Computed values

Crystal; Symmetry; Case; Theory; Remark; Result
bare Si0.5Ge0.5(100), with buckled dimers (p(2×2)) versus amorphous SiO2 with 4.1 OH per nm²; -; initial uptake of Si2H6 with no inhibitor, precursor gas at 10 Pa; transition-state theory on r2SCAN+rVV10 (no better than guessing on published processes); "this method missed its lab check on sticking probabilities; first steps on ideal surfaces, not a film's selectivity; one patch of a glass that a learned potential made; the limits are for a further step that takes 1 s or no time; the slab has a lower form; this approach missed its lab check on selectivity"; "low end of the range for log10 of the rate of uptake on bare SiGe normalised to that on SiO2 at 400 °C 9.2; low end of the range for log10 of the rate of uptake on bare SiGe normalised to that on SiO2 at 500 °C 6.5; low end of the range for log10 of the rate of uptake on bare SiGe normalised to that on SiO2 at 600 °C 5.1; upper bound on log10 of the uptake rate ratio of bare SiGe to SiO2 at 400 °C 10.6; upper bound on log10 of the uptake rate ratio of bare SiGe to SiO2 at 500 °C 9.2; upper bound on log10 of the uptake rate ratio of bare SiGe to SiO2 at 600 °C 8.2"
fcc Cu Σ9 (221)[1-10] symmetrical tilt grain boundary with Se impurity; -; one Cu atom replaced by solute per 0.77 nm² of GB, 3.4 Å from the boundary plane; r2SCAN; this method missed its lab check; segregation energy ΔE_seg from a bulk Cu substitutional site (negative if bound) 0.02 eV
Mo(110) (clean); -; band of the antisymmetric Mo-N stretch of NH2 bonded to two Mo (one mode per cell) at the reacting site after the step NH3 → NH2* + H* (NH3 dissociates at a bond to H), supercell cross-section 1.1 nm²; PBEsol; "not checked against measurements; the product may have lower forms"; infrared intensity per cell for polarization perpendicular to the surface 0.0 km/mol
diamond cubic Si; -; Ga–vacancy complex (Ga_Si–V_Si), N↑ − N↓ equivalent to 0 μB at q = +1 and 1 μB at q = 0; HISS; -; "configuration coordinate displacement ΔQ for the +1/0 transition 3.17 amu^½ Å; largest single-atom relaxation between charge states +1 and 0 0.32 Å"
ZnEt2 adsorbed on bare β-Ga2O3(010); -; adsorbed as the whole molecule, 0.73 per square nanometre; HSE06-D3//r2SCAN+rVV10; "not checked against measurements; the surface is metastable, as it has a lower form; at best metastable, as a reacted form is lower in r2SCAN+rVV10"; adsorption energy E_ads (negative = exothermic) -2.42 eV
amorphous In-Ga-Zn-O (In:Ga:Zn = 10:1:1); -; Ga atom (bonded to 4 O at 1.82 to 1.89 Å), defect-free, melt-quenched sample 2; r2SCAN; "such values missed their lab check; a learned potential made the glass"; "NQCC C_Q for Ga-71 16.6 MHz; asymmetry ηQ of the quadrupole coupling tensor 0.76"
YPd; Cmcm; -; PBEsol + Boltzmann transport; the same calculation in r2SCAN missed its lab check; "phonon-limited electrical resistivity along a at 295 K 14.2 uOhm cm; electrical resistivity due to phonon scattering at 295 K, current along b 24.4 uOhm cm; ρc(295 K), phonon-limited 10.2 uOhm cm; direction-averaged phonon-limited resistivity at 295 K 14.3 uOhm cm"
a-TiO2 (4.1 OH/nm²); -; reaction O-H* + HfI4 → O-HfI3* + HI, simulation cell cross-section 1.46 nm²; r2SCAN+rVV10; one patch of a glass that a learned potential made; interatomic distance across the newly formed Hf–O bond in the relaxed product 2.11 Å
interstitial oxygen near the interface between amorphous Al2O3 and the underlying amorphous InGa3Zn2O8; -; 0.9 Å into the amorphous InGa3Zn2O8 from interface 2, bonded to 1 Al + 1 Ga + 1 O at charge +2, bonded to 1 Ga + 1 In + 1 Zn at charge -2; HISS; "one site in one model; a metastable level in HSE06; includes a wider rearrangement of the stack; the defect moves or rebonds away from this site; not converged with the cell's size; its depth differs with its charge; the same calculation in HSE06 missed its lab check"; E(-1/-2) − EV, with EV of amorphous InGa3Zn2O8 1.40 eV
low-density non-crystalline InGaZnO4 (mass density 4.75 g/cm³); -; Ga atom (bonded to 4 O at 1.81 to 1.90 Å) (the lower in coupling of 2 such), defect-free, melt-quenched sample 1; r2SCAN with semicore states; "such values missed their lab check; a learned potential made the glass"; NQCC C_Q for Ga-71 -20.0 MHz
aqueous [MoO2(H2PO4)2(OH)(H2O)]⁻; -; "distorted octahedral, singlet, ligand bound by 2 phosphoryl O, protonated at phosphoryl O ×4; ligand, in any protonation state: phosphate"; ωB97M-V/SMD//B3LYP-D4 with no outer waters; -; "lowest Wiberg bond order from Mo to the ligand's phosphoryl O 0.27; highest Wiberg bond order from Mo to the ligand's phosphoryl O 0.48; smallest Wiberg bond order between Mo and an oxo ligand 1.74; largest Mo=O Wiberg bond index 1.76; molybdenum–hydroxo Wiberg bond order (WBO) 0.77; molybdenum–water Wiberg bond order (WBO) 0.17"
solid Zr(C13H21)(Me)3 (C13H21 has SMILES CC(C)(C)c1cc[c-](C(C)(C)C)c1); -; molecular solid, space group: P21/c, formula units per primitive cell: 4, packing: hypothetical, from the Hf analog; r2SCAN+rVV10//rev-vdW-DF2; the same calculation in rev-vdW-DF2 missed its lab check on differences between like compounds; "electronic sublimation energy (no vibrational corrections) 102.2 kJ/mol; enthalpy of sublimation at 298 K, estimated as the static sublimation energy minus 2RT 97.3 kJ/mol"
planar-constrained hexagonal h-GaN with 8.33% of the cations replaced by B; -; Ga44B4N48 SQS supercell, one configuration, coherent with wurtzite (0001) at +2% biaxial strain; HSE06 on r2SCAN+rVV10 geometries; not checked against measurements; "valence band maximum relative to that of the wurtzite film, aligned at the anions -0.01 eV; E_CBM − E_CBM(wurtzite film), aligned at the anions 0.04 eV"
I3Ir; Fddd, No. 70; -; rev-vdW-DF2; not checked against measurements; "Gibbs formation energy at 200 °C under 1 bar I2, from solid Ir, harmonic phonons -0.097 eV/atom; Gibbs formation energy at 300 °C under 1 bar I2, from solid Ir, harmonic phonons -0.035 eV/atom; Gibbs formation energy at 400 °C under 1 bar I2, from solid Ir, harmonic phonons 0.026 eV/atom"
amorphous In-Ga oxide (In:Ga = 3:1); -; "O atom (bonded to 4 In; 3.02 Å from the defect) at an O vacancy holding two H (charge +2; as one H on metal and a hydroxyl; the missing O was bonded to 3 In; nearest metals In at 1.8 Å, In at 2.2 Å, In at 2.3 Å, In at 3.7 Å and In at 3.7 Å)"; LAK on r2SCAN geometries; "such values missed their lab check; a learned potential made the glass"; electric quadrupole coupling constant C_Q of the O-17 nucleus -1.84 MHz
Ge(111), with one H on each top Ge atom; -; etch step (*Ge)SiH2F + H(g) → *Ge• + SiH3F(g) (H• breaking the last Si-Ge back bond, from the Si side), 1.25 nm² cell; r2SCAN+rVV10; "this method missed its lab check on barriers; no saddle was found; semilocal DFT tends to lower or remove radicals' barriers; the barrier from the intact adsorbed state is unknown"; "forward barrier from the starting geometry of the path 0.00 eV; overall activation energy (maximum energy rise from any state to any later state, desorption included) 0.21 eV"
amorphous SiO2 with 4.1 OH per nm²; -; "HfCl4 adsorbed on a full inhibitor layer of HCOOH (bound by HCOOH + OH* → CHO2* + H2O; 4.1 per nm²), less one molecule per cell,, 1.45 nm² cell"; transition-state theory on optB88-vdW//r2SCAN+rVV10; "not checked against measurements; one patch of a glass that a learned potential made; the slab has a lower form; with estimated vibrations"; "Arrhenius activation energy of molecular desorption at 250 °C 1.05 eV; log10[k_des,mol (s⁻¹)] at 150 °C 5.2; log10[k_des,mol (s⁻¹)] at 250 °C 7.7; log10[k_des,mol (s⁻¹)] at 350 °C 9.3"
the 180° domain wall on (10-10) in wurtzite CuI; -; the zigzag inversion boundary IDB*, at +3% biaxial strain across the polar axis; r2SCAN+rVV10; -; "mean Cu bond length in the bulk-like region of a domain 2.623 Å; ⟨d(Cu)⟩ at the DW 2.664 Å; d_mean(Cu) at the domain-wall-motion transition state 2.610 Å"
polar orthorhombic (Pca21) Hf0.5Zr0.5O2 with Ti on 9.38% of the cation sites; -; stress-free, one quasi-random Zr15Hf14Ti3O64 cell, uniform polarization reversal with the polar and spacer layers swapping roles; r2SCAN+rVV10; "this method missed its lab check; another path to the same state is lower; real films switch at far lower fields"; "Ec,int from the path's maximum slope, forward direction 11.9 MV/cm; ideal coercive field from the steepest point of the switching energy profile, backward 11.9 MV/cm"
the aqueous cleavage of the Si-O bond of Si(OSiH3)(OH)2-OSiH3 (a cluster model of SiO2) by HF; -; 1 further explicit water, etchant at 1 mol/L, associative path; PBE0-D3(BJ)/SMD//B3LYP-D4; "this method missed its lab check; the change with temperature is unreliable"; common logarithm of the transition-state theory (TST) rate per bond per second in 1 molar etchant at 80 °C -0.8
NW; Pm-3m, No. 221; Cu atom occupying a W lattice site (Cu_W), rich limits from the elemental reference phases or the onset of spontaneous vacancy formation, neglecting secondary compound phases; optB86b-vdW on r2SCAN geometries; not checked against measurements; "dissolution energy of Cu from bulk Cu (W-rich) 3.11 eV; dissolution energy of Cu from bulk Cu (N-rich) 2.02 eV"
the reaction CCHCHCCHC* → CCHCHC* + CHC* on Ni(111); -; -; harmonic transition-state theory on optB88-vdW//rev-vdW-DF2; "the same calculation in rev-vdW-DF2 missed its lab check on barriers; the barrier may be too low, as DFT didn't follow the whole path"; "decadic logarithm of the forward rate coefficient in s⁻¹ at 200 °C 1.1; decadic logarithm of the forward rate coefficient in s⁻¹ at 300 °C 3.2; decadic logarithm of the forward rate coefficient in s⁻¹ at 400 °C 4.7; log10 kb (s⁻¹ per site, unit coverages) at 300 °C 5.2"
bare Co(0001) slab; -; "reaction Ru(EtCp)2 → Ru(EtCp)* + EtCp* (Ru(EtCp)2 = bis(ethylcyclopentadienyl)ruthenium) at a full inhibitor layer of acetic acid (bound by AcOH → C2H3O2* + ½ H2; 6.8 per nm²), less one molecule per cell,, 1.47 nm² slab cell, gas phase at 10 Pa"; transition-state theory on rev-vdW-DF2//r2SCAN+rVV10; "not checked against measurements; from a constrained structure, not a true saddle; the inhibitors move aside, over an unknown barrier; with estimated vibrations"; log10 of the rate constant from the adsorbed state in s⁻¹ at 250 °C -33.0
ionization equilibrium C2H2O4 ⇌ H⁺ + C2HO4⁻ (aqueous); -; ligand, in any protonation state: oxalate; ωB97M-V/SMD//B3LYP-D4 with 12 explicit outer waters plus a DLPNO-CCSD(T) correction found without them; the method's mean absolute error on like measurements is 1.0 log units; pK_a at 25 °C 1.6